crystal  symmetry  system  method  VBM depth below vacuum [eV]
Mn$_3$Ni$_2$O$_8$  C2/m, monoclinic  (1 0 0) surface  r2SCAN+U  5.91
AgAlHg$_2$S$_4$  I-42m, tetragonal  (0 0 1) surface  r2SCAN meta-GGA  5.75
O$_4$Rh$_2$Zn spinel  -  (1 1 1) surface  r2SCAN meta-GGA  4.19
Ba2Cu2O3  C2/m  (111) surface  r2SCAN meta-GGA  3.48
half-Heusler NiSbSc  -  (1 1 0) surface, non-spin-polarized  r2SCAN meta-GGA  3.90
CaLu2O4  Pnma  (001) surface  r2SCAN meta-GGA  5.60
BiLi$_2$Te$_3$  P-1, triclinic  (0 1 -1) surface  r2SCAN meta-GGA  4.91
Ba(C$_6$H$_4$O$_2$N)(NO$_3$)  P-1, triclinic  (0 1 0) surface  r2SCAN+rVV10  7.30